Simulation summary

Ag5CaIn(101) surface (space group I-4m2, #119) by r2SCAN meta-GGA => surface energy 0.85 J/m²
FInO3Te (space group P21/m, #11) by r2SCAN meta-GGA => bulk modulus 60 GPa
BrCo8F3O16P4 (space group P1, #1) by r2SCAN+U => shear modulus 49 GPa, Young's modulus 131 GPa
C49 TiSi2 (space group Cmcm), elements: metals by DFT-LDA => energy of the cheapest swap of two unlike atoms 4.06 eV
Ag4Ge2HgS7(010) surface (space group Cc, #9) by the study of adsorption in HSE06 (starting from r2SCAN's structures) => adsorption energy of CO by HSE06 -0.28 eV
GaAlTe3 (space group Cc) by r2SCAN+rVV10 => bulk modulus 31 GPa
Ga2Te5 (space group I4/m) by r2SCAN meta-GGA => density 5.60 g/cm³, energy above competing phases -12 meV/atom, cohesive energy 2.73 eV/atom [expt.: density = 5.85 g/cm³ (tetragonal)]
N4Ti2Zr (space group Fd-3m, #227) by r2SCAN meta-GGA => energy of formation -1.62 eV per atom
GaPSr (space group Pnma, #62) by r2SCAN meta-GGA => bulk modulus 43 GPa
magnesium thioaluminate (space group R-3m, #166) by rev-vdW-DF2 => density 2.37 g/cm³, energy above competing phases 42 meV/atom
ordered Ta0.1875Nb0.8125 (space group Amm2, #38) by r2SCAN meta-GGA => net moment 0.00 μB per atom
CuN12O4Ti32 (space group R-3m, #166), spin-paired calculation by r2SCAN meta-GGA => energy of formation -1.40 eV per atom